wurtzite aluminum antimonide by DFT-r2SCAN => Debye temperature (elastic) 295.0 K [observed: AlSb (F-43m): Debye temperature 292 K]
FeCoB2 (I-4m2) by DFT (LDA) => DOS near E$_{F}$ (about ±0.2 eV) 0.588 states/eV per atom, spin polarisation of the electronic states near the Fermi level -42.00 %, maximum local spin moment 1.362 μ_B